First-principles data

Q: What does r²SCAN+rVV10 give for the Ti-V-Co-Sn compound TiV2Co6Sn3 [Immm, no. 71] (under 8 GPa)?
A: The magnetization M is 0.7 μB per atom.